{"compound": "ordered Sr0.375Ca0.625MnO3", "space_group": "Pmc2_1", "method": "r²SCAN with spin-orbit coupling", "canting-induced net magnetic moment per magnetic atom [μ_B]": 0.058, "magnetic canting angle θ [degrees]": 1.17}